Simulation summary

Ge1 Pb1 in P6_3mc, hexagonal, at 4.5 gigapascals / DFT-PBEsol / enthalpy difference with respect to the NiAs-type structure 157.1 meV/atom
Sr2HfRuO6 in P4/mmm / DFT-PBE / cell length a 4.042 angstrom / c-axis length 8.134 angstrom / D_calc 6.883 g/cm3 / average nearest-neighbor distance 2.174 angstrom / shortest Sr–neighbor distance in the first coordination shell 2.821 angstrom / first-shell Sr bond distance (max.) 2.913 angstrom